Simulation summary

DFT (PBE) gives an Y3InN(110) slab in Pm-3m, #221 a surface energy of 1.38 J/m². r2SCAN meta-GGA gives NaAuH2 in R-3m, #166 a density of 6.38 g/cm³ and a cohesive energy of 2.53 eV/atom.